DFT results

With HSE06 on r2SCAN+rVV10 geometries, we obtain for antipolar o-Hf0.5Zr0.5O2 (Pbca) with 6.25% Er cation substitution compensated by 1.56% vacancies on the O sublattice (epitaxial constraint: polar phase (001), biaxial strain -2%, orientation of lowest energy for this phase, 1 SQS, Hf15Zr15Er2O63) (remark: not checked against measurements; 4f levels left out) a highest occupied energy level vs. that of the ferroelectric Pca2_1 film, aligned on the anions of -0.15 eV and a conduction band minimum relative to that of the polar Pca21 film (aligned at the anions) of 0.01 eV.
Calculations on Zn-doped monoclinic ZrO2 (P21/c) with Zn on 3.12% of cation sites and charge-compensating vacancies on 1.56% of O sites (epitaxial constraint: polar phase (111), biaxial strain +2%, orientation of lowest energy for this phase, 1 SQS, Zr31ZnO63) with HSE06 on r2SCAN+rVV10 geometries (remark: not checked against measurements) yield a highest occupied energy level vs. that of the ferroelectric Pca2_1 film, aligned on the anions of -0.13 eV and a conduction band minimum relative to that of the polar Pca21 film (aligned at the anions) of -0.06 eV.
Calculations on Hf0.5Zr0.5O2 in the centrosymmetric, antipolar orthorhombic Pbca structure (epitaxial constraint: polar phase (101), biaxial strain -3%, orientation of lowest energy for this phase, 1 SQS, Hf16Zr16O64) with HSE06 on r2SCAN+rVV10 geometries (remark: not checked against measurements) yield a highest occupied energy level vs. that of the ferroelectric Pca2_1 film, aligned on the anions of -0.07 eV and a conduction band minimum relative to that of the polar Pca21 film (aligned at the anions) of -0.16 eV.
With HSE06 on r2SCAN+rVV10 geometries, we obtain for P42/nmc tetragonal ZrO2, Sc on 12.5% of cation sites, compensating O vacancies on 3.12% of O sites (epitaxial constraint: polar phase (001), biaxial strain +2%, orientation of lowest energy for this phase, 1 SQS, Zr28Sc4O62) (remark: not checked against measurements; the polar phase is strongly distorted; the tetragonal cell is distorted, and is tetragonal only on average) a highest occupied energy level vs. that of the ferroelectric Pca2_1 film, aligned on the anions of -0.10 eV and a conduction band minimum relative to that of the polar Pca21 film (aligned at the anions) of 0.12 eV.
With HSE06 on r2SCAN+rVV10 geometries, we obtain for antipolar orthorhombic (Pbca) ZrO2 with Y on 12.5% of the cation sites and compensating vacancies on 3.12% of the O sites (clamped to the polar phase's (001) plane at -2% biaxial strain, in its own lowest orientation, one quasi-random Zr28Y4O62 cell) (remark: not checked against measurements; a more distorted form of the stress-free polar phase is lower) a highest occupied energy level vs. that of the ferroelectric Pca2_1 film, aligned on the anions of -0.16 eV and a conduction band minimum relative to that of the polar Pca21 film (aligned at the anions) of 0.08 eV.
With HSE06 on r2SCAN+rVV10 geometries, we obtain for polar orthorhombic (Pca21) ZrO2 with La on 6.25% of the cation sites and compensating vacancies on 1.56% of the O sites (clamped to the polar phase's (111) plane at -3% biaxial strain, in its own lowest orientation, one quasi-random Zr30La2O63 cell) (remark: not checked against measurements) a highest occupied energy level vs. that of the ferroelectric Pca2_1 film, aligned on the anions of 0.00 eV and a conduction band minimum relative to that of the polar Pca21 film (aligned at the anions) of 0.01 eV.
Calculations on polar orthorhombic ZrO2 (space group 29) with cation-site Ga at 6.25% and compensating O vacancies on 1.56% of the O sublattice (epitaxial constraint: polar phase (111), biaxial strain -1%, orientation of lowest energy for this phase, 1 SQS, Zr30Ga2O63) with HSE06 on r2SCAN+rVV10 geometries (remark: not checked against measurements; the polar phase is strongly distorted; the best-oriented polar phase is strongly distorted) yield a highest occupied energy level vs. that of the ferroelectric Pca2_1 film, aligned on the anions of 0.00 eV and a conduction band minimum relative to that of the polar Pca21 film (aligned at the anions) of 0.00 eV.
With HSE06 on r2SCAN+rVV10 geometries, we obtain for antipolar orthorhombic (Pbca) ZrO2 with Lu on 6.25% of the cation sites and compensating vacancies on 1.56% of the O sites (clamped to the polar phase's (001) plane at 0% biaxial strain, in its own lowest orientation, one quasi-random Zr30Lu2O63 cell) (remark: not checked against measurements) a highest occupied energy level vs. that of the ferroelectric Pca2_1 film, aligned on the anions of -0.11 eV and a conduction band minimum relative to that of the polar Pca21 film (aligned at the anions) of -0.04 eV.
With HSE06 on r2SCAN+rVV10 geometries, we obtain for polar orthorhombic (Pca21) ZrO2 with N on 3.12% of the anion sites and compensating vacancies on 1.56% of the O sites (clamped to the polar phase's (111) plane at -2% biaxial strain, in its own lowest orientation, Zr32O61N2 cell) (remark: not checked against measurements) a highest occupied energy level vs. that of the ferroelectric Pca2_1 film, aligned on the anions of 0.00 eV and a conduction band minimum relative to that of the polar Pca21 film (aligned at the anions) of 0.00 eV.
Calculations on antipolar o-HfO2 (Pbca) with 6.25% La cation substitution compensated by 1.56% vacancies on the O sublattice (epitaxial constraint: polar phase (001), biaxial strain 0%, orientation of lowest energy for this phase, 1 SQS, Hf30La2O63) with HSE06 on r2SCAN+rVV10 geometries (remark: not checked against measurements) yield a highest occupied energy level vs. that of the ferroelectric Pca2_1 film, aligned on the anions of -0.04 eV and a conduction band minimum relative to that of the polar Pca21 film (aligned at the anions) of 0.08 eV.
Calculations on HfO2:Ce (Pca2₁, Ce on 12.5% of cation sites) (epitaxial constraint: polar phase (001), biaxial strain 0%, orientation of lowest energy for this phase, 1 SQS, Hf28Ce4O64) with HSE06 on r2SCAN+rVV10 geometries (remark: not checked against measurements) yield a highest occupied energy level vs. that of the ferroelectric Pca2_1 film, aligned on the anions of 0.00 eV and a conduction band minimum relative to that of the polar Pca21 film (aligned at the anions) of 0.00 eV.
Calculations on P42/nmc tetragonal Hf0.5Zr0.5O2, Ba on 3.12% of cation sites, compensating O vacancies on 1.56% of O sites (epitaxial constraint: polar phase (111), biaxial strain +3%, orientation of lowest energy for this phase, 1 SQS, Zr16Hf15BaO63) with HSE06 on r2SCAN+rVV10 geometries (remark: not checked against measurements; the tetragonal cell is distorted, and is tetragonal only on average) yield a highest occupied energy level vs. that of the ferroelectric Pca2_1 film, aligned on the anions of 0.04 eV and a conduction band minimum relative to that of the polar Pca21 film (aligned at the anions) of 0.09 eV.